First-principles data

aqueous-phase [RuF(OH)(H₂O)₄]+, octahedral, doublet by B3LYP-D4/C-PCM with no outer waters → O-H bond length of the most positive H 0.973 Å, zero-point energy 309.1 kJ/mol, coordination number of Ru 6
aqueous [Fe(C6H4NO2)(H2O)4]²⁺, octahedral, sextet, ligand bound by 1 carboxyl O and 1 ring N; ligand, in any protonation state: picolinate by B3LYP-D4/C-PCM with no outer waters → O-H bond length of the most positive H 0.973 Å, zero-point energy 507.5 kJ/mol, coordination number of Fe 6
aqueous [Pd(NH3)3(H2O)]²⁺, square planar, singlet by B3LYP-D4/C-PCM with no outer waters → O-H bond length of the most positive H 0.974 Å, zero-point energy 375.6 kJ/mol, coordination number of Pd 4
[Ti(H₂PO₂)(OH)₃(H₂O)₂] species in an aqueous medium, distorted octahedral, singlet, ligand bound by 1 O; ligand, in any protonation state: hypophosphite by B3LYP-D4/C-PCM with no outer waters → O-H bond length of the most positive H 0.971 Å, zero-point energy 303.0 kJ/mol, coordination number of Ti 6